First-principles data

## ZnS (zinc sulfide) (#156)
HSE06@PBE results
calculated minimum vertical band gap: 3.178 eV
observed: ZnS (zinc blende, F-43m): band gap 3.68 eV (direct, bulk)

## GeTe (P63mc)
AM05 results
calculated minimum vertical band gap: 1.223 eV